B3LYP-D4/C-PCM with 12 explicit outer waters predicts that the [Fe(C3H4N2)(H2O)5]3+ cation in aqueous media (octahedral, sextet, ligand bound by 1 ring N, protonated at ring N; ligand, in any protonation state: imidazole) has a mean bond length from Fe to the ligand's ring N of 2.081 Å, a mean bond length from Fe to water of 2.045 Å, a number of hydrogen bonds donated to the outer waters of 10 and a number of hydrogen bonds accepted from the outer waters of 1.